LDA predicts that neutral ruthenium on the selenium site in pyrite-type RuSe2 (24-atom cell, Se-rich) (remark: doubtful: it includes the strain energy of another functional's geometry) has a formation enthalpy of 5.2 eV.

r²SCAN predicts that Ga substituting for In in Hf6RuIn2 (P-62m) (1 in 6) has a lattice constant a of 8.051 Å, a unit-cell parameter c of 3.355 Å, a mean dopant–neighbour distance over the 11 closest atoms of 3.032 Å and a volume change per atom of -1.329 %.

HSE06 predicts that oxygen at the sulfur position in tetragonal Ni5GeS2 (#139) (1 in 8) (remark: doubtful: the cells may be in different spin or electronic states, so their differences needn't come from the stated change) has a density of states N(E) averaged over approximately EF ± 0.4 eV of 0.215 states/eV per atom and a cell spin magnetic moment of 8.024 μ_B.

r²SCAN predicts that a tetragonal Ni5Cu(110) slab (#123) (3.5 Å film) has a specific surface energy of 2.4 J m-2.